Computed values

monoclinic ordered Ga0.5Al0.5P (space group #6) (Pm ordering, 56% unlike pairs) was studied in GFN1-xTB (tight binding), where its ΔE relative to the Pm ordered structure (44% unlike pairs) equals -6.754 meV/atom.